First-principles data

Within r2SCAN, the Fe-Pt compound Fe5Pt3 (space group Cmmm) is found to have a calculated Eg (with SOC) of 0.00 eV. Cs3Sn2Br9 (space group P-3m1) was studied in HSE06, where its calculated Eg (with SOC) equals 0.00 eV. Within r2SCAN, the Mg-Pt-In compound Mg2Pt3In (space group Cmmm) is found to have a calculated Eg (with SOC) of 0.00 eV. Within r2SCAN, the Sr-Pt-Zn compound Sr3PtZn (space group P21/m) is found to have a calculated Eg (with SOC) of 0.00 eV. Within HSE06, Bi2CuSnS5 (space group Cmc21) is found to have a calculated Eg (with SOC) of 0.00 eV. the Sc-Pt-Ga compound Sc11Pt4Ga9 (space group Cmmm) was studied in r2SCAN, where its calculated Eg (with SOC) equals 0.00 eV. Within r2SCAN, the Pt-Au-Sn compound Pt9AuSn2 (space group P4/mmm) is found to have a calculated Eg (with SOC) of 0.00 eV. Within r2SCAN+U, YbUO4 (ytterbium uranium oxide) (space group R-3m) is found to have a calculated Eg (with SOC) of 0.00 eV. the Zr-Ag-Au compound ZrAgAu6 (space group C2/m) was studied in r2SCAN, where its calculated Eg (with SOC) equals 0.00 eV. the Pd-In-Sn compound Pd8In2Sn (space group Immm) was studied in r2SCAN, where its calculated Eg (with SOC) equals 0.00 eV. Ag2PtO4 (silver platinum oxide) (space group C2/m) was studied in r2SCAN, where its calculated Eg (with SOC) equals 0.00 eV. Within HSE06, SrBi(BO3)2 (space group C2/c) is found to have a calculated Eg (with SOC) of 0.00 eV. Within r2SCAN, UCr2Si2 (uranium chromium silicide) (space group I4/mmm) is found to have a calculated Eg (with SOC) of 0.00 eV. Within r2SCAN, the Er-Pt-In compound ErPtIn (space group P-62m) (remark: 4f levels left out) is found to have a calculated Eg (with SOC) of 0.00 eV. Within r2SCAN, Sc4SbTe2Se (space group P2/m) is found to have a calculated Eg (with SOC) of 0.00 eV. Within r2SCAN, the Ba-Pd-Sn compound Ba2Pd12Sn7 (space group P-3) is found to have a calculated Eg (with SOC) of 0.00 eV.